Calculated properties

When WSn3Zn4P16O48 (No. 1) is calculated with r2SCAN meta-GGA, the density is 3.49 g/cm³, the energy relative to the most stable decomposition products is 96 meV per atom and the crystal binding energy relative to isolated atoms is 5.06 eV per atom.

We ran r²SCAN+rVV10 on Zr4CaSe8 (No. 166) and found that its density is 5.12 g/cm³, its energy relative to the most stable decomposition products is 7 meV per atom, its crystal binding energy relative to isolated atoms is 5.37 eV per atom and its DOS(E_F) is 0.35 per eV per atom.

When Al4HfC4 (No. 164) is calculated with r2SCAN meta-GGA, the density is 5.29 g/cm³, the energy relative to the most stable decomposition products is 12 meV per atom, the crystal binding energy relative to isolated atoms is 6.09 eV per atom and the DOS(E_F) is 0.12 per eV per atom.

We ran r²SCAN+rVV10 on GaCuSr (No. 198) and found that its density is 5.26 g/cm³, its energy relative to the most stable decomposition products is 20 meV per atom, its crystal binding energy relative to isolated atoms is 3.36 eV per atom and its DOS(E_F) is 0.24 per eV per atom.

We ran r2SCAN meta-GGA on Sc5AgS8 (No. 216) and found that its density is 3.17 g/cm³, its energy relative to the most stable decomposition products is 31 meV per atom and its crystal binding energy relative to isolated atoms is 5.28 eV per atom.

We ran r2SCAN meta-GGA on Y2O4 (No. 12) and found that its density is 5.19 g/cm³, its energy relative to the most stable decomposition products is 3 meV per atom and its crystal binding energy relative to isolated atoms is 6.48 eV per atom.

When Pd5HgSb (P4/mmm) is calculated with r²SCAN+rVV10, the density is 11.82 g/cm³, the energy relative to the most stable decomposition products is 21 meV per atom, the crystal binding energy relative to isolated atoms is 4.01 eV per atom and the DOS(E_F) is 0.31 per eV per atom.

We ran r2SCAN meta-GGA on Ga2CaSi2O8 (No. 15) and found that its density is 3.45 g/cm³, its energy relative to the most stable decomposition products is 26 meV per atom and its crystal binding energy relative to isolated atoms is 5.81 eV per atom.

When Y6MoO12 (R-3) is calculated with r²SCAN+rVV10, the density is 5.37 g/cm³, the energy relative to the most stable decomposition products is -5 meV per atom and the crystal binding energy relative to isolated atoms is 7.10 eV per atom.

When Ca8HoCr7F40 (P-1) is calculated with r²SCAN+U, the density is 3.29 g/cm³ and the energy relative to the most stable decomposition products is 28 meV per atom.

We ran r²SCAN+rVV10 on Sc5Sb3 (No. 193) and found that its density is 5.41 g/cm³, its crystal binding energy relative to isolated atoms is 4.67 eV per atom and its DOS(E_F) is 0.601 per eV per atom.

We ran r²SCAN+rVV10 on Ra3Sb2O (No. 63) and found that its density is 7.03 g/cm³, its energy relative to the most stable decomposition products is 113 meV per atom, its crystal binding energy relative to isolated atoms is 3.77 eV per atom and its DOS(E_F) is 0.24 per eV per atom.

When B33 HfPt (Cmcm) is calculated with r2SCAN meta-GGA, the density is 16.72 g/cm³, the energy relative to the most stable decomposition products is -141 meV per atom, the crystal binding energy relative to isolated atoms is 7.28 eV per atom and the DOS(E_F) is 0.40 per eV per atom.

We ran r²SCAN+rVV10 on AlInCu2Se4 (No. 82) and found that its density is 5.34 g/cm³, its energy relative to the most stable decomposition products is 4 meV per atom and its crystal binding energy relative to isolated atoms is 3.82 eV per atom.

We ran r2SCAN meta-GGA on PdMoHf2 (No. 225) and found that its density is 13.02 g/cm³, its energy relative to the most stable decomposition products is 46 meV per atom, its crystal binding energy relative to isolated atoms is 6.02 eV per atom and its DOS(E_F) is 0.39 per eV per atom.

We ran r2SCAN meta-GGA on Ti6GaGe (P-6m2) and found that its density is 5.56 g/cm³, its energy relative to the most stable decomposition products is 28 meV per atom, its crystal binding energy relative to isolated atoms is 4.75 eV per atom and its DOS(E_F) is 0.56 per eV per atom.